First-principles data

LAK on r²SCAN geometries predicts that a Ga atom (bonded to 5 O; to 4 O without the defect; 2.50 Å from the defect) at interstitial H (charge +1; as a hydroxyl; nearest metals Ga at 2.3 Å, Zn at 2.4 Å, Ga at 2.5 Å, Ga at 2.5 Å and Zn at 2.6 Å) in amorphous gallium-zinc oxide (2:1 Ga:Zn) (remark: such values missed their lab check; a learned potential made the glass) has a quadrupole interaction constant C_Q of the ⁷¹Ga nucleus of -15.5 MHz.
HSE06 on r²SCAN geometries predicts that a Ga atom (bonded to 6 O; 3.73 Å from the defect) at an O vacancy (charge 0; the missing O was bonded to 1 In and 2 Ga; nearest metals Ga at 1.6 Å, In at 1.7 Å, Ga at 1.9 Å, Ga at 3.0 Å and Ga at 3.4 Å) in amorphous indium-gallium oxide (1:2 In:Ga) (remark: such values missed their lab check; a learned potential made the glass) has a quadrupole interaction constant C_Q of the ⁷¹Ga nucleus of 7.0 MHz.
DFT (r2SCAN) predicts that a Ga atom (bonded to 4 O; 3.28 Å from the defect) at an O vacancy (charge 0; the missing O was bonded to 2 Ga and 1 Zn; nearest metals Ga at 1.2 Å, Ga at 1.6 Å, Zn at 2.5 Å, Ga at 3.1 Å and Ga at 3.3 Å) in amorphous Ga-Zn oxide (Ga:Zn = 5:1) (remark: such values missed their lab check; a learned potential made the glass) has a quadrupole interaction constant C_Q of the ⁷¹Ga nucleus of 17.0 MHz and an EFG asymmetry parameter η of 0.20.
HSE06 on r²SCAN geometries predicts that a Ga atom (bonded to 5 O; 3.57 Å from the defect) at interstitial H (charge +1; as a hydroxyl; nearest metals Ga at 2.4 Å, Ga at 2.4 Å, Ga at 2.6 Å, Ga at 2.7 Å and Ga at 3.4 Å) in amorphous Ga2O3 (remark: such values missed their lab check; a learned potential made the glass; the sign means little, as η is near 1) has a quadrupole interaction constant C_Q of the ⁷¹Ga nucleus of 9.0 MHz.
HSE06 on r²SCAN geometries predicts that a Ga atom (with a share of the trapped electrons; neighbours O at 1.89, 1.92 and 1.92 Å; H at 2.13 Å; nearest metal Ga at 2.39 Å; 1.44 Å from the defect) at an O vacancy holding one H (charge -1; as H on metal; the missing O was bonded to 1 In and 2 Ga; nearest metals Ga at 1.4 Å, Ga at 1.6 Å, In at 2.4 Å, Ga at 2.9 Å and Ga at 3.4 Å) in amorphous indium-gallium oxide (1:5 In:Ga) (remark: such values missed their lab check; a learned potential made the glass; metals trap two of the electrons, and in HSE06 such forms are almost never as stable as charge +1) has a quadrupole interaction constant C_Q of the ⁷¹Ga nucleus of -28.9 MHz and an EFG asymmetry parameter η of 0.25.
r²SCAN with semicore states gives a Ga atom (bonded to 4 O at 1.81 to 1.86 Å) in amorphous indium-gallium oxide (1:1 In:Ga) (no defects, quench #8) (remark: such values missed their lab check; a learned potential made the glass) a quadrupole interaction constant C_Q of the ⁷¹Ga nucleus of 17.4 MHz.
HSE06 on r²SCAN geometries predicts that a Ga atom (bonded to 5 O; to 4 O without the defect; 3.64 Å from the defect) at an O vacancy holding one H (charge +1; as H on metal; the missing O was bonded to 2 In, 1 Ga and 1 Zn; nearest metals Ga at 2.1 Å, In at 2.2 Å, Zn at 2.3 Å, In at 2.9 Å and Ga at 3.5 Å) in amorphous InGaZnO_x (In/Ga/Zn molar ratio 2/3/1) (remark: such values missed their lab check; a learned potential made the glass; the sign means little, as η is near 1) has a quadrupole interaction constant C_Q of the ⁷¹Ga nucleus of 10.5 MHz.
r²SCAN with semicore states predicts that a Ga atom (bonded to 4 O at 1.82 to 1.90 Å) (the lower in coupling of 2 such) in amorphous InGaZnO_x (In/Ga/Zn molar ratio 1/4/1) (no defects, quench #7) (remark: such values missed their lab check; a learned potential made the glass) has a quadrupole interaction constant C_Q of the ⁷¹Ga nucleus of -12.6 MHz.